When interstitial H in amorphous In-Ga-Mg oxide (In:Ga:Mg = 1:1:1) (154-atom sample no. 1) is calculated with DD-PBE0 (remark: a learned potential made the glass; the activation energy is too high, to judge by measurements on In-Ga-Zn oxides; corrected for the glass's own relaxation), the activation energy for long-range migration out of the deepest trap site, charge +1 is 1.61 eV.